Simulation summary

1. LaRh2Si2 (I4/mmm): DFT (r2SCAN) r.m.s. band velocity at the Fermi level 0.47 ×10⁶ m/s, logarithmic average phonon frequency ω_log 20 meV, Allen–Dynes root-mean-square phonon frequency ω2 26 meV, λ⟨ω²⟩ 280 meV², phonon energy at which the cumulative electron-phonon coupling λ(ω) reaches half its total 20 meV, maximum phonon energy 52 meV
2. orthorhombic CaSn (No. 63): PBEsol + spin-orbit coupling r.m.s. band velocity at the Fermi level 0.43 ×10⁶ m/s, logarithmic average phonon frequency ω_log 11 meV, Allen–Dynes root-mean-square phonon frequency ω2 14 meV, λ⟨ω²⟩ 79 meV², phonon energy at which the cumulative electron-phonon coupling λ(ω) reaches half its total 9.9 meV, maximum phonon energy 23 meV
3. Sm3Ru2Ge4 (C2/m): DFT (r2SCAN) r.m.s. band velocity at the Fermi level 0.38 ×10⁶ m/s, logarithmic average phonon frequency ω_log 13 meV, Allen–Dynes root-mean-square phonon frequency ω2 16 meV, λ⟨ω²⟩ 110 meV², phonon energy at which the cumulative electron-phonon coupling λ(ω) reaches half its total 13 meV, maximum phonon energy 34 meV
4. hexagonal BaMg6Ag4 (No. 187): DFT (r2SCAN) r.m.s. band velocity at the Fermi level 0.54 ×10⁶ m/s, logarithmic average phonon frequency ω_log 11 meV, Allen–Dynes root-mean-square phonon frequency ω2 16 meV, λ⟨ω²⟩ 120 meV², phonon energy at which the cumulative electron-phonon coupling λ(ω) reaches half its total 9.4 meV, maximum phonon energy 32 meV